With rev-vdW-DF2, we obtain for Al(CH₃)₂ on the Al/Sc-terminated Al₃Sc(111) surface at an initial Sc adatom coverage of 10.3 nm⁻² (1.16 nm² cell) (remark: this method missed its lab check on clean surfaces) an energy of formation from Al(s), CH₄(g) and H₂(g) of -0.34 eV and a ΔE_ads relative to the clean surface (positive = weaker adsorption) of -0.63 eV. Calculations on a P vacancy near the interface of Al2O3 on In-terminated InP(001) (1.9 Å into the InP from interface 2, the lower cation-terminated (001) face of InP against Al2O3, at a site bonded to 4 In, Fermi level at the VBM of InP, against black P) with r2SCAN (remark: one site in one model; not checked against measurements) yield a defect formation energy E_f for q = -1 of 3.46 eV, a defect formation energy E_f for q = -2 of 4.89 eV and a defect formation energy E_f for q = -3 of 6.36 eV. With HSE06, we obtain for a near-interface Ge vacancy, HfO₂/SiO₂ on (001) Si₀.₇₅Ge₀.₂₅ strained to the Si lattice (3.1 Å into the Si0.75Ge0.25 from interface 4, the lower (001) face of Si0.75Ge0.25 against SiO2, at a site bonded to 2 Ge + 2 Si, Fermi level at the VBM of Si0.75Ge0.25, against Ge) (remark: one site in one model; not converged with the cell's size; not checked against measurements) a defect formation energy E_f for q = +2 of 3.22 eV, a defect formation energy E_f for q = +1 of 3.02 eV, a defect formation energy E_f for q = 0 of 3.05 eV, a defect formation energy E_f for q = -1 of 3.42 eV and a defect formation energy E_f for q = -2 of 4.08 eV. With HISS, we obtain for a silicon vacancy close to the Si(001)/Si₂N₂O interface (3.5 Å into the Si from interface 2, at a site bonded to 4 Si, Fermi level at the VBM of Si, against Si) (remark: one site in one model; includes a wider rearrangement of the stack; its rebonding leaves an atom further out short of a bond; not checked against measurements) a defect formation energy E_f for q = +2 of 2.33 eV and a defect formation energy E_f for q = +1 of 2.12 eV. Calculations on NH2 adsorbed on Mo(110) precovered with 2.3 (EtCp) per nm² (1.75 nm² cell) with RPBE//rev-vdW-DF2 (remark: the same calculation in rev-vdW-DF2 missed its lab check on clean surfaces) yield an energy of formation from NH₃(g) and H₂(g) of -0.04 eV. Calculations on Si-on-C substitution near the SiO₂/4H-SiC interface in polar-face model 3 (0.7 Å into the 4H-SiC from interface 1, the Si face, (0001), of 4H-SiC against SiO2, at a site bonded to 4 Si, Fermi level at the VBM of 4H-SiC, against Si and graphite) with HISS (remark: one site in one model; not checked against measurements) yield a defect formation energy E_f for q = +2 of 2.06 eV, a defect formation energy E_f for q = +1 of 2.55 eV and a defect formation energy E_f for q = 0 of 2.66 eV. With RPBE//rev-vdW-DF2, we obtain for CH2OH adsorbed on Rh(111) precovered with 1.3 hfac per nm² (1.57 nm² cell, hfac: hexafluoroacetylacetonate) (remark: the same calculation in rev-vdW-DF2 missed its lab check on clean surfaces) a reaction energy to form it from the gases CH₄, H₂O and H₂ of 1.54 eV. With HISS, we obtain for O vacancy near the amorphous La₂O₃/amorphous HfO₂ interface (2.2 Å into the amorphous HfO2 from interface 2, at a site bonded to 4 Hf, Fermi level at the VBM of amorphous La2O3, against O2 molecules) (remark: one site in one model; the defect moves or rebonds away from this site; not converged with the cell's size; a lower structure may be missing; not checked against measurements) a defect formation energy E_f for q = +2 of -1.60 eV. Calculations on Al(CH₃)₃Br adsorbed on Al-terminated Al₃Ta(110) precovered with 8.6 C per nm² (1.4 nm² cell) with optB88-vdW//rev-vdW-DF2 (remark: the same calculation in rev-vdW-DF2 missed its lab check on clean surfaces; the surface itself rearranges; the layer rearranges into a lower form than its reference; may include a further rebuilding of the surface) yield an E_f (vs. Al(s), HBr(g), CH₄(g), H₂(g)) of -1.66 eV and a ΔE_ads relative to the clean surface (positive = weaker adsorption) of -0.86 eV. Calculations on N-on-O substitutional defect near the amorphous HfO₂/amorphous InGaZn₄O₇ heterointerface (5.5 Å into the amorphous HfO2 from interface 2, at a site bonded to 4 Hf, Fermi level at the VBM of amorphous InGaZn4O7, against N2 molecules and O2 molecules) with r2SCAN (remark: one site in one model; includes a wider rearrangement of the stack; not converged with the cell's size; not checked against measurements) yield a defect formation energy E_f for q = +5 of -2.02 eV, a defect formation energy E_f for q = +4 of -0.62 eV, a defect formation energy E_f for q = +3 of 0.84 eV, a defect formation energy E_f for q = +2 of 2.31 eV and a defect formation energy E_f for q = +1 of 3.92 eV. With rev-vdW-DF2, we obtain for Rh(C2H4)2 adsorbed on Al/Rh-terminated RhAl(110) precovered with 4.0 Al(CH3) per nm² (1.01 nm² cell) (remark: this method missed its lab check on clean surfaces; an adsorbed state may be short-lived) an energy of formation from Rh(s), CH₄(g) and H₂(g) of 3.17 eV and a ΔE_ads relative to the clean surface (positive = weaker adsorption) of -0.06 eV. With r2SCAN+rVV10//rev-vdW-DF2, we obtain for CH₃CCH₃ adsorbed on tetragonal MoSi₂(110) with mixed Mo/Si termination (remark: the same calculation in rev-vdW-DF2 missed its lab check) an energy of formation from CH₄(g) and H₂(g) of 1.99 eV. With rev-vdW-DF2, we obtain for atomic H adsorbed on Si-terminated CoSi2(111) precovered with 5.4 CH3 per nm² (1.12 nm² cell) (remark: this method missed its lab check on clean surfaces; the surface itself rearranges) a H₂(g)-referenced formation energy of -0.49 eV and a ΔE_ads relative to the clean surface (positive = weaker adsorption) of -0.13 eV. Calculations on Mo on Al's site near the interface of amorphous Al2O3 on amorphous InGaZnO4 (0.6 Å into the amorphous Al2O3 from interface 2, at a site bonded to 4 O, Fermi level at the VBM of amorphous InGaZnO4, against bcc Mo and fcc Al) with r2SCAN (remark: one site in one model; includes a wider rearrangement of the stack; not converged with the cell's size; an unsure charge correction; not checked against measurements) yield a defect formation energy E_f for q = +3 of -1.05 eV. Calculations on one added water molecule (whole or as two hydroxyls) in amorphous Ga-Zn oxide (Ga:Zn = 1:1) (at a site beside a void where it rests at charge 0 as two hydroxyls, with O bonded to Ga at 1.92 Å, Zn at 2.12 Å, and O bonded to Zn at 2.07 Å, Zn at 2.13 Å, Zn at 2.20 Å, Fermi level at the conduction band minimum, against water vapour) with r2SCAN (remark: a learned potential made the glass; not checked against measurements, and a related check on crystals missed; without dispersion; one site in one model; includes a lasting rearrangement of the glass) yield an E^f (q = 0) of -1.53 eV. Calculations on Al(N(CH3)2)3Cl adsorbed on Al/Cu-terminated θ-CuAl2(101) with r2SCAN+rVV10//rev-vdW-DF2 (remark: the same calculation in rev-vdW-DF2 missed its lab check; the surface itself rearranges) yield a formation energy referenced to solid Al and gas-phase CH₄, NH₃, HCl and H₂ of 1.41 eV.